We ran r2SCAN molecular dynamics on the Sb knock-on in Al1 Sb1 [F-43m] (PKA bonded to 4 Al, 144-atom supercell, T = 0 K, recoil about 3° off [-1-1-1] and 3° from the direction to a bonded neighbor, impact parameter 0.1 Å with the Al atom 2.7 Å ahead) (remark: not checked against measurements) and found that its energy stored in the relaxed damage (after a recoil of 10.9 eV) is 4.63 eV and its energy stored in the relaxed damage (after a recoil of 22.6 eV) is 4.64 eV. When the O knock-on in Ga1 In1 O4 Zn1 (layered Ga/Zn-ordered phase, axes b < a < c, first shell 1 Ga and 3 In, N = 182, 0 K, initial velocity along [-0.05 1 0.05], 39° from the nearest neighbour bond, O atom 3.3 Å along the track at 0.5 Å impact parameter, one trajectory, recoil energy 15.7 eV) is calculated with DFT-r2SCAN (remark: not checked against measurements; may depend on the k-points and the cell's size), the energy stored in the relaxed damage is 6.08 eV.